DFT results

PET-OMat-S (machine-learned potential) gives Fe2Al [P-3m1] a volume of 12 Å³ per atom.